Computed values

PaCoPb (F-43m) was studied in DFT-r2SCAN, where its magnetization M equals 0.00 μ_B/atom. Li2Al2GeP4 (I222) was studied in DFT-r2SCAN, where its magnetization M equals 0.00 μ_B/atom. YBiO3 (R-3) was studied in DFT-HSE06, where its magnetization M equals 0.00 μ_B/atom. Within DFT-HSE06, SnP2O7 (P212121) is found to have a magnetization M of 0.00 μ_B/atom.